First-principles data

| formula | space group | theory | remark | lowest zone-center optical phonon frequency (negative if imaginary) [cm-1] |
|---|---|---|---|---|
| scandium tantalum niobium carbide Sc3TaNb2C6 | C2/m | DFT (PBEsol) | - | 164.3 |
| VRb2Cl3F | Immm | MACE-MPA-0 (machine-learned potential) | not the ground state | 39.17 |